Computed values

| Crystal | Symmetry | System | Functional | Remark | Result |
|---|---|---|---|---|---|
| Be2Hf | P6/mmm | - | LDA | - | mean density of states in a window of roughly ±0.2 eV centred on EF 0.556 states/eV per atom; average electron speed at the Fermi level 4.774 10⁵ m/s |
| ScTiPd2 | P4/mmm | - | PBEsol | - | mean density of states in a window of roughly ±0.2 eV centred on EF 1.143 states/eV per atom; average electron speed at the Fermi level 3.293 10⁵ m/s; elastic tensor component C11 131.3 GPa; elastic tensor component C12 142.5 GPa; elastic tensor component C13 126.7 GPa; elastic tensor component C33 145.1 GPa |
| (110)-oriented La2AgCu surface | P4/mmm | slab thickness = 13.1 Å | mBEEF | - | mean density of states in a window of roughly ±0.2 eV centred on EF 0.899 states/eV per atom |
| La2PdCuO6 | - | thin (11-20)-oriented layer, ~8 Å thick, outermost O replaced by S | PBEsol | - | mean density of states in a window of roughly ±0.2 eV centred on EF 0.315 states/eV per atom |
| (111)-oriented L12 TiRh3 surface | - | slab thickness = 6.6 Å | PBEsol | - | mean density of states in a window of roughly ±0.2 eV centred on EF 1.250 states/eV per atom |
| FePd3 | I4/mmm | (100) surface, 3.8 Å film | BLYP | - | mean density of states in a window of roughly ±0.2 eV centred on EF 0.978 states/eV per atom; spin polarisation in the vicinity of the Fermi level -71.72 %; max. atomic spin moment ms 3.376 μB |
| (110)-oriented Sc3TiIr4 surface | P4/mmm | slab thickness = 8.7 Å | HISS | - | mean density of states in a window of roughly ±0.2 eV centred on EF 0.430 states/eV per atom |
| ZrTiSb2 | P21 | (100) surface, 11.0 Å film | LDA | - | mean density of states in a window of roughly ±0.2 eV centred on EF 0.681 states/eV per atom |
| Heusler Rh2CuSn | Fm-3m | - | v2-sregTM | - | mean density of states in a window of roughly ±0.2 eV centred on EF 0.392 states/eV per atom; average electron speed at the Fermi level 5.185 10⁵ m/s |
| (001)-oriented Sc4FeBi surface | C2/c | slab thickness = 10.3 Å | HSE06 | - | mean density of states in a window of roughly ±0.2 eV centred on EF 0.581 states/eV per atom |
| PdPtSb2 | P-3m1 | (10-10) surface, 10.7 Å film | HSE06 | doubtful | mean density of states in a window of roughly ±0.2 eV centred on EF 0.417 states/eV per atom |
| Ti4AuIn3 | P4/mmm | - | HSE06 | - | mean density of states in a window of roughly ±0.2 eV centred on EF 0.615 states/eV per atom |
| (11-20)-oriented RhCo2Ni surface | P3m1 | slab thickness = 7.7 Å | HSE06 | - | mean density of states in a window of roughly ±0.2 eV centred on EF 0.217 states/eV per atom; spin polarisation in the vicinity of the Fermi level 28.26 %; max. atomic spin moment ms 2.220 μB |
| Ta4Nb5Rh | P4/mmm | - | r2SCAN+rVV10 | - | mean density of states in a window of roughly ±0.2 eV centred on EF 1.051 states/eV per atom |
| (100)-oriented Rh2PtIn surface | I4/mmm | slab thickness = 8.0 Å | HSE06 | - | mean density of states in a window of roughly ±0.2 eV centred on EF 0.648 states/eV per atom |
| (11-20)-oriented Ir3Co surface | P-6m2 | slab thickness = 6.7 Å | PBEsol | - | mean density of states in a window of roughly ±0.2 eV centred on EF 1.601 states/eV per atom; spin polarisation in the vicinity of the Fermi level -11.88 %; max. atomic spin moment ms 1.822 μB |
| RhMn3Te8 | R-3m | two-dimensional crystal, number of layers: 1 | r2SCAN+rVV10 | - | mean density of states in a window of roughly ±0.2 eV centred on EF 0.295 states/eV per atom; max. atomic spin moment ms 3.529 μB |
| LaPdSb2 | P4/nmm | (100) surface, 6.7 Å film | optB88-vdW | - | mean density of states in a window of roughly ±0.2 eV centred on EF 0.746 states/eV per atom |
| Sc2SbSe | P-6m2 | - | PBEsol | - | mean density of states in a window of roughly ±0.2 eV centred on EF 0.480 states/eV per atom; average electron speed at the Fermi level 4.092 10⁵ m/s; G_VRH 45.45 GPa; VRH-averaged elastic modulus E 114.0 GPa; elastic tensor component C11 113.8 GPa; elastic tensor component C12 43.72 GPa |
| (100)-oriented YPdAs2 surface | P4/nmm | slab thickness = 12.0 Å | BLYP | - | mean density of states in a window of roughly ±0.2 eV centred on EF 0.565 states/eV per atom |
| Pd2Te2SeS | P3m1 | two-dimensional crystal, 3-layer slab | r2SCAN | - | mean density of states in a window of roughly ±0.2 eV centred on EF 0.374 states/eV per atom |
| (010)-oriented Pt5NiGe3 surface | Amm2 | slab thickness = 11.5 Å | PBEsol | - | mean density of states in a window of roughly ±0.2 eV centred on EF 0.368 states/eV per atom |
| La4Ag3Sn | I4/mmm | (100) surface, 10.8 Å film | r2SCAN+SOC | - | mean density of states in a window of roughly ±0.2 eV centred on EF 1.015 states/eV per atom |
| Sc3RhCo2 | P4/mmm | (101) surface, 8.9 Å film | HSE06 | doubtful | mean density of states in a window of roughly ±0.2 eV centred on EF 0.292 states/eV per atom; spin polarisation in the vicinity of the Fermi level 25.10 % |